First-principles data

ScGeSe3 (Cmc21, no. 36), +0.5% (010) biaxial strain by rVV10 (remark: without LO-TO splitting) -> highest-frequency Γ mode without LO–TO splitting 255 1/cm
Ba2MgS2Cl2 (I4/mmm, no. 139) by GGA-PBEsol (remark: without LO-TO splitting) -> highest-frequency Γ mode without LO–TO splitting 389 1/cm
TiTaMnNi (F-43m, no. 216), -0.5% (001) biaxial strain by PET-MAD-S 1.6 (machine-learned potential) (remark: without LO-TO splitting) -> highest-frequency Γ mode without LO–TO splitting 256 1/cm
chi-WCo3, +3% (10-10) biaxial strain by EAM (force field) (remark: without LO-TO splitting) -> highest-frequency Γ mode without LO–TO splitting 308 1/cm
BaCu2GeS3Se (P1, no. 1), +2% (100) biaxial strain by GGA-PBEsol (remark: without LO-TO splitting) -> highest-frequency Γ mode without LO–TO splitting 377 1/cm
1T-tantalum diselenide (P-3m1, no. 164), ε_[11-20] = -0.8%, uniaxial by rVV10 (remark: without LO-TO splitting) -> highest-frequency Γ mode without LO–TO splitting 252 1/cm
Ag2HgSnSTe3 (Cm), at 4 GPa by GGA-PBEsol (remark: without LO-TO splitting) -> highest-frequency Γ mode without LO–TO splitting 325 1/cm
TaRhCo (P63/mmc) by MACE-MPA-0 (machine-learned potential) (remark: without LO-TO splitting) -> highest-frequency Γ mode without LO–TO splitting 234 1/cm